First-principles data

compound; case; method; remark; shortest edge of the pseudocubic cell [Å]; middle edge of the pseudocubic cell [Å]; longest edge of the pseudocubic cell [Å]
vacancy-compensated Y-doped Hf₀.₂₅Zr₀.₇₅O₂ (monoclinic, P21/c) with 6.25% Y on cation sites and 1.56% vacancies on O sites; zero external stress, random alloy modelled by one Zr₂₃Hf₇Y₂O₆₃ SQS; DFT (r2SCAN); -; 5.178; 5.219; 5.346
tetragonal polymorph of HfO₂ (P42/nmc) with 6.25% of its cation sites taken by Si and 6.25% by Sn; zero external stress, random alloy modelled by one Hf₂₈Si₂Sn₂O₆₄ SQS; DFT (r2SCAN); "not checked against measurements; the tetragonal cell is distorted, and is tetragonal only on average"; 5.039; 5.073; 5.266
antipolar o-Hf₀.₇₅Zr₀.₂₅O₂ (Pbca) with Si substituted at 6.25% of the cation sites; zero external stress, random alloy modelled by one Hf₂₃Zr₇Si₂O₆₄ SQS; DFT (r2SCAN); not checked against measurements; 4.999; 5.068; 5.197
tetragonal polymorph of ZrO₂ (P42/nmc) with 3.12% of its cation sites taken by Sr and 6.25% by Nb; zero external stress, random alloy modelled by one Zr₂₉Nb₂SrO₆₄ SQS; r2SCAN+rVV10; not checked against measurements; 5.087; 5.107; 5.198
Gd:HfO₂ in the antipolar Pbca phase, 12.5 cation% Gd, with compensating V_O on 3.12% of O sites; epitaxial constraint: polar phase (001), biaxial strain +2%, orientation of lowest energy for this phase, 1 SQS, Hf₂₈Gd₄O₆₂; DFT-PBEsol; not checked against measurements; 4.985; 5.165; 5.355
non-polar orthorhombic (Pbcn) HfO2 with C on 1.56% of the anion sites and compensating vacancies on 1.56% of the O sites; variable-cell relaxation to zero stress, Hf₃₂CO₆₂ supercell; r2SCAN+rVV10; not checked against measurements; 4.968; 5.160; 5.612
tetragonal polymorph of ZrO₂ (P42/nmc) with 6.25% of its cation sites taken by Ca and 12.5% by Nb; zero external stress, random alloy modelled by one Zr₂₆Nb₄Ca₂O₆₄ SQS; DFT (LDA); not checked against measurements; 5.032; 5.043; 5.105
vacancy-compensated Tb-doped Hf₀.₅Zr₀.₅O₂ (monoclinic, P21/c) with 18.8% Tb on cation sites and 4.69% vacancies on O sites; zero external stress, random alloy modelled by one Hf₁₃Zr₁₃Tb₆O₆₁ SQS; DFT (r2SCAN); not checked against measurements; 5.212; 5.235; 5.356
antipolar orthorhombic (Pbca) HfO2 with Sr on 6.25% of the cation sites and Nb on 12.5% of the cation sites; stress-free, one quasi-random Hf26Nb4Sr2O64 cell; DFT-PBEsol; not checked against measurements; 5.007; 5.066; 5.235
Hf₀.₅Zr₀.₅O₂:Ti (12.5 cat%) in the monoclinic P21/c phase; epitaxial constraint: polar phase (111), biaxial strain +2%, orientation of lowest energy for this phase, 1 SQS, Hf₁₄Zr₁₄Ti₄O₆₄; DFT (r2SCAN); not checked against measurements; 4.932; 5.124; 5.291
P21/c Hf₀.₅Zr₀.₅O₂ co-doped with 3.12% Al and 3.12% Gd on the cation sublattice, charge-compensated by vacancies on 1.56% of O sites; zero external stress, random alloy modelled by one Hf₁₅Zr₁₅AlGdO₆₃ SQS; DFT (r2SCAN); not checked against measurements; 5.146; 5.201; 5.299
antipolar orthorhombic (Pbca) Hf0.5Zr0.5O2 with Ba on 3.12% of the cation sites and compensating vacancies on 1.56% of the O sites; clamped to the polar phase's (001) plane at +2% biaxial strain, in its own lowest orientation, one quasi-random Zr16Hf15BaO63 cell; r2SCAN+rVV10; not checked against measurements; 4.951; 5.143; 5.377
non-polar orthorhombic (Pbcn) HfO2 with Sc on 6.25% of the cation sites and compensating vacancies on 1.56% of the O sites; clamped to the polar phase's (111) plane at +3% biaxial strain, in its own lowest orientation, one quasi-random Hf30Sc2O63 cell; DFT (r2SCAN); not checked against measurements; 5.015; 5.221; 5.561
antipolar o-HfO₂ (Pbca) with Ti substituted at 12.5% of the cation sites; epitaxial constraint: polar phase (001), biaxial strain -2%, orientation of lowest energy for this phase, 1 SQS, Hf₂₈Ti₄O₆₄; DFT-PBEsol; not checked against measurements; 4.878; 5.104; 5.188
polar Pca2₁ orthorhombic Hf₀.₅Zr₀.₅O₂; epitaxial constraint: polar phase (011), biaxial strain -3%, orientation of lowest energy for this phase, 1 SQS, Hf₁₆Zr₁₆O₆₄; r2SCAN+rVV10; not checked against measurements; 5.054; 5.054; 5.093
Ba:ZrO₂ in the antipolar Pbca phase, 6.25 cation% Ba, with compensating V_O on 3.12% of O sites; epitaxial constraint: polar phase (111), biaxial strain 0%, orientation of lowest energy for this phase, 1 SQS, Zr₃₀Ba₂O₆₂; DFT (r2SCAN); not checked against measurements; 5.050; 5.174; 5.328
In:ZrO₂ in the antipolar Pbca phase, 6.25 cation% In, with compensating V_O on 1.56% of O sites; epitaxial constraint: polar phase (111), biaxial strain 0%, orientation of lowest energy for this phase, 1 SQS, Zr₃₀In₂O₆₃; DFT (r2SCAN); not checked against measurements; 5.057; 5.126; 5.271
tin-doped HfO₂, orthorhombic, space group Pbcn (No. 60), 6.25% cation-site doping; epitaxial constraint: polar phase (111), biaxial strain +2%, orientation of lowest energy for this phase, 1 SQS, Hf₃₀Sn₂O₆₄; r2SCAN+rVV10; not checked against measurements; 4.989; 5.176; 5.541
cation–anion co-doped tetragonal ZrO₂ (P42/nmc) with Al on 6.25% of cation sites and Cl on 3.12% of anion sites; zero external stress, random alloy modelled by one Zr₃₀Al₂O₆₂Cl₂ SQS; DFT-PBEsol; not checked against measurements; 5.087; 5.092; 5.224
nonpolar orthorhombic Pbcn polymorph of Hf₀.₅Zr₀.₅O₂ at cation fractions of 6.25% Ba and 6.25% W; zero external stress, random alloy modelled by one Hf₁₄Zr₁₄Ba₂W₂O₆₄ SQS; r2SCAN+rVV10; not checked against measurements; 5.017; 5.170; 5.632
Be:Hf₀.₅Zr₀.₅O₂ in the antipolar Pbca phase, 3.12 cation% Be, with compensating V_O on 1.56% of O sites; epitaxial constraint: polar phase (111), biaxial strain -2%, orientation of lowest energy for this phase, 1 SQS, Zr₁₆Hf₁₅BeO₆₃; DFT-PBEsol; not checked against measurements; 4.981; 5.042; 5.197
polar orthorhombic (Pca21) HfO2 with Sc on 12.5% of the cation sites and compensating vacancies on 3.12% of the O sites; clamped to the polar phase's (111) plane at 0% biaxial strain, in its own lowest orientation, one quasi-random Hf28Sc4O62 cell; DFT (r2SCAN); not checked against measurements; 5.046; 5.081; 5.213
yttrium-doped HfO₂ in the polar Pca2_1 phase, Y on 12.5% of cation sites with compensating V_O on 3.12% of O sites; epitaxial constraint: polar phase (001), biaxial strain +2%, orientation of lowest energy for this phase, 1 SQS, Hf₂₈Y₄O₆₂; DFT (r2SCAN); not checked against measurements; 5.018; 5.170; 5.367
antipolar orthorhombic Pbca HfO₂ with cation fractions of 3.12% calcium and 3.12% tungsten; zero external stress, random alloy modelled by one Hf₃₀CaWO₆₄ SQS; DFT (r2SCAN); not checked against measurements; 5.011; 5.069; 5.230